Calculated properties

r²SCAN+U predicts that the calcium copper tin oxide CaCu3Sn4O12 (space group Im-3) (remark: without LO-TO splitting) has a top zone-centre optical mode of 696 cm^-1.
r²SCAN+rVV10 gives the barium niobium oxide Ba3NbO6 (space group P1) (remark: without LO-TO splitting) a top zone-centre optical mode of 733 cm^-1.
HSEsol gives ordered ZnTe0.75S0.25 (space group Pmn21) (remark: without LO-TO splitting) a top zone-centre optical mode of 301 cm^-1.
r2SCAN meta-GGA predicts that the yttrium gallium oxide Y3GaO6 (space group Cmc21) (remark: without LO-TO splitting) has a top zone-centre optical mode of 676 cm^-1.
r²SCAN+rVV10 gives the zinc manganese oxide Zn3Mn9O16 (space group P-4m2) (remark: without LO-TO splitting) a top zone-centre optical mode of 675 cm^-1.
r²SCANh gives CaGe2O5 (space group P-1) (remark: without LO-TO splitting) a top zone-centre optical mode of 896 cm^-1.
r²SCAN+rVV10 predicts that Ag2CdGeSe4 (space group Pc) (remark: without LO-TO splitting) has a top zone-centre optical mode of 276 cm^-1.
r2SCAN meta-GGA predicts that N2OTiZn2 (space group P63mc) (remark: without LO-TO splitting) has a top zone-centre optical mode of 777 cm^-1.
r2SCAN meta-GGA predicts that BaSi4O9 (space group P-6c2) (remark: without LO-TO splitting) has a top zone-centre optical mode of 1176 cm^-1.
HSE06 hybrid DFT predicts that the aluminum vanadium oxide Al2VO5 (space group Cmcm) (remark: without LO-TO splitting) has a top zone-centre optical mode of 928 cm^-1.
r²SCANh predicts that the copper scandium sulfide CuScS2 (space group P3m1) (remark: without LO-TO splitting) has a top zone-centre optical mode of 374 cm^-1.
r2SCAN meta-GGA predicts that the silver cadmium aluminum telluride AgCdAlTe3 (space group Cm) (remark: without LO-TO splitting) has a top zone-centre optical mode of 327 cm^-1.
r²SCANh gives zinc orthosilicate phase IV (remark: without LO-TO splitting) a top zone-centre optical mode of 995 cm^-1.
r2SCAN meta-GGA predicts that gadolinium orthoaluminate perovskite (space group Pnma) (remark: without LO-TO splitting) has a top zone-centre optical mode of 748 cm^-1.
HSEsol predicts that Cu3TaTe4 (space group P-43m) (remark: without LO-TO splitting) has a top zone-centre optical mode of 232 cm^-1.
r²SCAN0 gives Na5AlO4 (pentasodium aluminate) (space group Pbca) (remark: without LO-TO splitting) a top zone-centre optical mode of 805 cm^-1.
r2SCAN meta-GGA gives Ca2PbO4 (dicalcium lead tetraoxide) (space group Pbam) (remark: without LO-TO splitting) a top zone-centre optical mode of 560 cm^-1.
r²SCANh predicts that the cesium thallium oxide CsTlO2 (space group P63/mmc) (remark: without LO-TO splitting) has a top zone-centre optical mode of 428 cm^-1.
r²SCANh gives pyrochlore terbium tin oxide (remark: without LO-TO splitting) a top zone-centre optical mode of 760 cm^-1.
r2SCAN meta-GGA gives MgTe (space group F-43m) (remark: without LO-TO splitting) a top zone-centre optical mode of 238 cm^-1. Experiment gives MgTe (phase not stated) a zone-centre TO phonon of 235 cm⁻¹ (300 K, Raman spectroscopy).
HSE06 hybrid DFT gives CrVO4-type indium orthophosphate (space group Cmcm) (remark: without LO-TO splitting) a top zone-centre optical mode of 1183 cm^-1.
HSE06 hybrid DFT predicts that the strontium tungsten oxide Sr3W2O9 (space group C2/c) (remark: without LO-TO splitting) has a top zone-centre optical mode of 917 cm^-1.
HSE06 hybrid DFT predicts that the magnesium molybdenum oxide Mg4Mo2O9 (space group C2/c) (remark: without LO-TO splitting) has a top zone-centre optical mode of 834 cm^-1.
r²SCAN+U gives FeGe2MgO6 (space group C2/c) (remark: without LO-TO splitting) a top zone-centre optical mode of 840 cm^-1.